DFT results

crystal  symmetry  case  theory  result
TaN (tantalum nitride)  P-62m, No. 189  one excess Au atom, in a N site, the original N pushed off it  DFT-r2SCAN  partial charge on gold from Bader analysis -1.23 e; local magnetic moment on Au 0 Bohr magnetons; defect relaxation volume 23.6 Å³; d_min(Au-Ta) 2.31 Å; d_min(Au-N) 2.66 Å
ZrC  Fm-3m  Au migration by the vacancy mechanism, on Zr's site, paired with a vacancy of Zr  DFT-r2SCAN  Bader charge on Au in the most stable configuration -0.29 e; local magnetic moment on Au in the most stable configuration 0 Bohr magnetons; defect-induced volume change upon relaxation, lowest-energy state -5.3 Å³; minimum Au-C distance in the ground state 2.33 Å